Computed values

| crystal | space group | method | modulus of elasticity in shear [GPa] | Young's modulus of elasticity [GPa] |
|---|---|---|---|---|
| ScTi2Ru4Bi | I4/mmm | DFT-PBEsol | 101 | 259 |